{"formula": "glassy HfAl2O5", "case": "reaction Hf-O + H2 → Hf-H + H-O of one molecule with one Hf-O bond, at one 2 Å bond picked as typical, with the attacked Hf bonded to 7 O, and the leaving O to 1 Al and 2 Hf at angles of 103° and 121° to the bond, in the product", "xc": "r2SCAN+rVV10", "remark": "a learned potential made the glass; the attacked bond doesn't fully break", "Bader charge on Hf at the site of attack [e]": 2.50, "AIM charge on the departing oxygen atom [e]": -1.41, "Bader charge on the attacking H atom of the molecule [e]": -0.50, "Bader charge q(H) of the transferred atom [e]": 0.63}